Q: What does DFT-r2SCAN give for Si-site B complexed with H in the vicinity of the interface between SiO2 and basal-plane 4H-SiC (3.7 Å deep in 4H-SiC, interface 1, Si-face (0001) 4H-SiC/SiO2) (remark: one site in one model; one charge is only metastable; the same calculation in HSE06 missed its lab check)?
A: The thermodynamic charge-state transition energy (0/-1) measured from the valence band top of 4H-SiC is 2.99 eV.

Q: What does HSE06 on r2SCAN geometries give for an O atom (bonded to 3 In and 1 Ga; 2.73 Å from the defect) at interstitial H (charge +1; as a hydroxyl; nearest metals In at 2.5 Å, In at 2.6 Å, In at 2.8 Å, In at 2.9 Å and Ga at 3.1 Å) in amorphous mixed oxide of indium, gallium and zinc in the atomic proportions 2:3:1 (remark: such values missed their lab check; a learned potential made the glass)?
A: The C_Q(¹⁷O) is 2.77 MHz.